| compound | method | remark | result |
|---|---|---|---|
| glassy Ge0.51Nb0.3Si0.19Ox | r2SCAN | a learned potential made the glass | static dielectric constant 7.81 |
| glassy Si0.63Na0.23P0.08Ba0.06Ox | r2SCAN+rVV10 | a learned potential made the glass | mass density 2.546 g/cm³; elastic modulus 47.7 GPa; mean cationic coordination number ⟨CN⟩ 4.37; avg. bond length 1.932 angstrom; ΔEf -2.83 eV/atom |